DFT results

- indium(II) telluride (space group R3m, rhombohedral): r²SCAN with spin–orbit coupling (remark: The undoped crystal's own electrons and holes change the coefficient by 10 μV/K or more up to 10¹⁸ per cm³ at 900 K, and the second set's often at heavier doping and lower temperature too. Those values hang on the gap, and on giving electrons and holes the same relaxation time. r2SCAN usually makes a gap too narrow. HSE06 gives these bands a gap of 0.90 eV) thermopower S (undoped, a direction, 300 K) -584 μV/K, thermopower S (undoped, c direction, 300 K) 553 μV/K
- Co-Pt-Al compound Co3PtAl4 (space group P4/mmm, tetragonal): r²SCAN with spin–orbit coupling magneto-crystalline anisotropy energy density K_MCA 0.11 MJ/m³, magnetocrystalline anisotropy energy 0.021 meV per magnetic atom
- Na3Th(CO3)4 (space group R32, rhombohedral): r²SCAN shifted to the HSE06 gap α_direct at λ = 589 nm 12 per μm
- V2Pd8Pt (space group C2/m): r2SCAN Pt-site Vzz -1.85 ×10²¹ V/m², EFG asymmetry parameter η at the Pt site 0.17
- 1T-SnSe2 (space group P-3m1), Nb on Sn's site: r²SCAN+rVV10 with HSE06 band edges (0/−) thermodynamic transition level below the conduction band edge 0.14 eV
- Y2Mo4O15 (space group P21/c), interstitial O, in the growth that favours it most: r²SCAN with HSE06 band edges E_f(q = +1, EF = E_VBM) 0.78 eV
- bismuth aluminum sulfide (BiAlS3) (space group P2_1/c, monoclinic), hole transport: HSE06 with spin–orbit coupling peak τ-scaled power factor σS²/τ at 900 K 38 ×10¹⁰ W/(m K² s)
- VI2Br (space group Amm2, orthorhombic): r²SCAN with spin–orbit coupling V orbital magnetic moment (spin quantization axis along [0.02 1 −0.01]) -0.012 Bohr magnetons, V orbital magnetic moment (spin quantization axis along [1 −0.01 0]) -0.010 Bohr magnetons
- 1L-Bi2Te2S/1L-WSe2: r²SCAN+rVV10 with HSE06 band edges (remark: this method failed a lab check: barrier for holes) valence band offset of WSe2 with respect to Bi2Te2S 0.324 eV
- Ba2InO3F (space group P4/nmm, tetragonal), barium on the indium site (BaIn), in the growth that favours it most: r²SCAN with HSE06 band edges (remark: further charges may be stable) defect formation enthalpy with the Fermi energy at midgap 1.58 eV
- Ba-Ca-Cu compound BaCa2Cu (space group P4/mmm, tetragonal): r2SCAN plasma frequency 2.71 eV, √⟨v_F²⟩ 4.67 ×10⁵ m/s, electrical resistivity times electron MFP 37.4 ×10⁻¹⁶ Ω m², minimum plasma frequency 0.84 eV, maximum Drude plasma frequency 3.26 eV, resistivity scaling figure of merit ρλ for the best axis 26.7 ×10⁻¹⁶ Ω m²
- La-Ni-Au compound La4Ni3Au (space group Pmm2, orthorhombic), 197Au Mössbauer spectrum: r2SCAN nuclear quadrupole splitting of Au 2.61 mm/s, Au-site Vzz 24.1 ×10²¹ V/m², EFG asymmetry parameter η at the Au site 0.37
- LiH2C5O4 (space group P-1, triclinic), at 300 K: r2SCAN frequency at which the normalised accumulated lattice thermal conductivity for 100 nm crystallites reaches 90% 336 cm^-1
- silver tin telluride (Ag2SnTe3) (space group Cmc2_1, orthorhombic): r²SCAN+rVV10 Ag RMS displacement per axis at 298 K 0.204 angstrom, Sn RMS displacement per axis at 298 K 0.132 angstrom, Te RMS displacement per axis at 298 K 0.154 angstrom
- lithium lead cerium selenide (LiPb2CeSe4) (space group P2/m, monoclinic): r²SCAN+rVV10 lead 6s occupation number per atom 2.0, occupied Pb 6s band center relative to the valence band maximum -7.79 eV, lead 6p occupation number per atom 1.5, cerium 5d occupation number per atom 1.8, cerium 4f occupation number per atom 1.3, occupied Ce 4f band center relative to the valence band maximum -0.19 eV
- potassium lithium plutonium selenide (K2Li2PuSe4) (space group C2/m, monoclinic): r²SCAN+rVV10 magnetic moment 0.00 Bohr magnetons per atom
- Sr-Au-Sn compound Sr5Au2Sn (space group I4/mcm, tetragonal), 119Sn Mössbauer spectrum: r2SCAN tin isomer shift referenced to SnO2 or CaSnO3 1.89 mm/s, nuclear quadrupole splitting of Sn -0.03 mm/s
- V-Rh-Ir compound V3Rh3Ir2 (space group Immm, orthorhombic): r²SCAN with spin–orbit coupling Ir orbital moment for magnetization along the c axis 0.009 Bohr magnetons, Ir orbital moment for magnetization along the b axis 0.021 Bohr magnetons
- lanthanum copper gold silicide (La2Cu4AuSi3) (space group P-4m2, tetragonal): r2SCAN magnitude of the Au quadrupole coupling constant 346 MHz, highest zero-field quadrupole resonance frequency of the Au nuclei 173 MHz
- palladium indium iridium oxide (PdInIrO6) (space group P-31c, trigonal), 193Ir Mössbauer spectrum: r2SCAN nuclear quadrupole splitting of Ir 3.11 mm/s, Ir-site Vzz 20.2 ×10²¹ V/m², EFG asymmetry parameter η at the Ir site 0.00
- MgIrBr6 (space group C2/m): r²SCAN+rVV10 Ir-site Vzz -26.3 ×10²¹ V/m², EFG asymmetry parameter η at the Ir site 0.24
- amorphous manganese-scandium-cobalt-phosphorus (47 at.% Mn, 15 at.% Sc, 14 at.% Co and 24 at.% P): r2SCAN (remark: a learned potential made the glass) density 5.499 g/cm^3, mean coordination by solid-angle shells 11.550, mean bond length by solid-angle shells 2.704 Å, formation energy -0.447 eV per atom
- Fe-Pd-Pt compound FePd3Pt12 (space group P4/mmm, tetragonal): r²SCAN with spin–orbit coupling Fe orbital moment for magnetization along the c axis 0.086 Bohr magnetons, orbital magnetic moment of iron with spins along the a axis 0.081 Bohr magnetons
- tantalum manganese silicide (TaMnSi) (space group Pnma, orthorhombic): r²SCAN with spin–orbit coupling Ta orbital moment for magnetization along the b axis -0.023 Bohr magnetons, Mn orbital moment for magnetization along the b axis 0.074 Bohr magnetons, Si orbital moment for magnetization along the b axis -0.003 Bohr magnetons, Ta orbital moment for magnetization along the c axis -0.019 Bohr magnetons, Mn orbital moment for magnetization along the c axis 0.062 Bohr magnetons, Si orbital moment for magnetization along the c axis -0.002 Bohr magnetons